First-principles data

compound  space group  case  functional  remark  result
Sr2MnHfO6  I4/m, no. 87  -  HSE06  -  computed electronic band gap 3.50 eV
NbW2MoB4  Amm2, no. 38  (211) slab  r²SCAN  -  surface energy per unit area 2.72 J m⁻²
SrRhBi2  P4/nmm, no. 129  (102) slab  r²SCAN+rVV10  -  work function Φ 3.89 eV
Ta2V3Ge  P63/mmc, no. 194  (10-11) slab  r²SCAN  -  surface energy per unit area 2.67 J m⁻²
ZrSiO4  I41/amd  -  r²SCAN  -  depth of the in-gap state of the self-trapped hole 1.27 eV; EST(h⁺) 0.325 eV
alpha-tin(II) tungstate  -  (010) slab  band alignment (HSE06, as a correction to r²SCAN+rVV10)  -  lower of the electron and hole barrier heights from silicon calculated with HSE06 -0.08 eV; VBO relative to Si (HSE06, lowest-energy facet, positive for a VBM below that of Si) -0.08 eV; HSE06 conduction band offset at the most stable surface relative to Si 0.87 eV
HfZr4N6  Cmcm, no. 63  dilute H dopant  r²SCAN  -  N-site substitutional solution enthalpy of H 1.31 eV; E_sol(H_N) at the solubility limit 1.44 eV; relaxation volume of H on the N site 0.4 Å3
K2NaInSb2  Cmce, no. 64  (010) slab  r²SCAN  -  surface energy per unit area 0.15 J m⁻²
Ag2PbS3  Cmc21, no. 36  -  r²SCAN  -  compression modulus 51 GPa
CeIrSi  P213, no. 198  (201) slab  r²SCAN  -  surface energy per unit area 1.45 J m⁻²
Y15SnSi16  Cmm2, no. 35  -  r²SCAN  -  magnetic moment per atom 0.00 μB per atom
DyGaO3  Pnma  -  r²SCAN+rVV10  -  heat of formation -3.09 eV/atom
Ba3In2O6  I4/mmm, no. 139  -  r²SCAN, without spin-orbit coupling, over all directions  -  conduction-band effective mass 0.39 m_0
RuSbS  P21/c, no. 14  (001) slab  r²SCAN+rVV10  -  surface energy per unit area 1.43 J m⁻²
TiRhSi  Pnma, no. 62  -  r²SCAN  -  heat of formation -1.03 eV/atom
lutetium vanadate  Cmcm, no. 63  (111) slab  r²SCAN  perhaps lowered by a distortion  surface energy per unit area 0.83 J m⁻²